Calculated properties

Compound; Symmetry; Functional; Remark; ΔH_mix relative to Ge2CSi7 (P1) and SnGe2Si7 (P1) [meV atom⁻¹]
SnGe4CSi14; P1; r²SCAN+SOC; doubtful: it includes the strain energy of another functional's geometry; 6.217